Calculated properties

Calculations on C8H12MnN2O4S (space group Pmc21) with HSE06 yield a computed energy gap of 4.65 eV.
Calculations on La2Si2Yb (space group P4/mbm) with HSE06 yield a computed energy gap of 0.00 eV.